{"formula": "Hf5ZrO3", "sg": "#146", "xc": "MS-B86bl", "heat of formation [eV atom⁻¹]": -1.66}
{"formula": "PbH3Br", "sg": "#36", "case": "under 2.5 GPa", "xc": "HSE06+BSE", "real part of the complex refractive index at 589 nm with excitonic effects": 2.373}
{"formula": "Sr2IrPt3In4", "sg": "P-4m2", "xc": "vdW-DF-C09", "heat of formation [eV atom⁻¹]": -0.54}
{"formula": "Lu2SSe2", "sg": "#71", "case": "-1% uniaxial deformation along [001]", "xc": "AM05", "electron effective mass [m_0]": 0.34}
{"formula": "IrPd2Ge4", "sg": "#2", "case": "-2% uniaxial deformation along [001]", "xc": "DFT (PBEsol)", "remark": "doubtful: it relaxed to a cell whose proportions differ from the given one's by over 8%", "electronic DOS in a window of about ±0.2 eV centered on the Fermi energy [states/eV per atom]": 0.324, "strain-induced change in total energy [meV atom⁻¹]": 3.793, "σ (uniaxial, tension positive) [GPa]": -3.376}
{"formula": "V5NiSi2", "sg": "#115", "xc": "PET-OMat-S (machine-learned potential)", "c44 [GPa]": 60.96, "isotropic Poisson ratio (VRH)": 0.321, "longitudinal acoustic velocity (polycrystalline average) [km/s]": 6.771, "polycrystalline transverse sound velocity [km/s]": 3.476, "elastic Debye temperature θ_D [K]": 496.7}
{"formula": "Pb2KCuS2F2", "sg": "#115", "case": "in the unit cell of Pb2AgCuS2F2", "xc": "hybrid DFT (HSE06)", "calculated electronic band gap [eV]": 2.40}
{"formula": "Ta2W3Sn", "sg": "#65", "xc": "DFT (PBEsol)", "V/N [Å³/atom]": 16.9}
{"formula": "Ag2Zn5Al", "sg": "Pbam", "case": "+3% biaxial strain in the (010) plane", "xc": "DFT (PBEsol)", "remark": "doubtful", "strain-induced change in total energy [meV atom⁻¹]": 9.193}
{"formula": "Cd3Hg2Se4Te", "sg": "#160", "xc": "hybrid DFT (HSE06)", "V/N [Å³/atom]": 30.4}
{"formula": "Y3PdIn5", "sg": "#189", "case": "uniaxial ε_[1-100] = +1.5%, ε_⊥ = 0", "xc": "hybrid DFT (HSE06)", "electronic DOS in a window of about ±0.2 eV centered on the Fermi energy [states/eV per atom]": 0.253, "strain-induced change in total energy [meV atom⁻¹]": 2.140, "σ (uniaxial, tension positive) [GPa]": 1.867}
{"formula": "Ag2AuCu5", "sg": "#71", "xc": "DFT (PBEsol)", "electronic DOS in a window of about ±0.4 eV centered on the Fermi energy [states/eV per atom]": 0.272, "energy difference ΔE with respect to the Cmmm ordered configuration [meV atom⁻¹]": -9.723}
{"formula": "KTlZn2As2", "sg": "#164", "xc": "SevenNet-l3i5 (machine-learned potential)", "bulk modulus B_0 [GPa]": 27}
{"formula": "SrFeSn3", "sg": "#107", "xc": "DFT (PBEsol)", "V/N [Å³/atom]": 24.3}
{"formula": "Au4AgGa", "sg": "#65", "xc": "MS-PBEl", "electronic DOS in a window of about ±0.2 eV centered on the Fermi energy [states/eV per atom]": 0.311}
{"formula": "CSe2", "sg": "Pa-3", "case": "at 0.5 GPa", "xc": "GLLB-SC", "direction-averaged hole mass m_h (harmonic mean) [m_0]": 1.123}